Calculated properties

crystal	symmetry	system	theory	remark	initial-state contribution to the N 1s XPS binding-energy shift from the pristine crystal, averaged over 2 atoms 1.9 Å from the defect centre [eV]	initial-state shift in N 1s core-electron binding energy (ΔCEBE) from its perfect-crystal value, for a single atom 2.4 Å from the defect center [eV]	initial-state shift in N 1s core-electron binding energy (ΔCEBE) from its perfect-crystal value, for a single atom 2.7 Å from the defect center [eV]	initial-state shift in N 1s core-electron binding energy (ΔCEBE) from its perfect-crystal value, for a single atom 3.1 Å from the defect center [eV]	initial-state contribution to the N 1s XPS binding-energy shift from the pristine crystal, averaged over 2 atoms 3.5 Å from the defect centre [eV]
wurtzite GaN	P63mc	interstitial Ag atom, charge +1	r²SCAN	such values missed their lab check	0.73	0.57	-0.32	1.03	0.51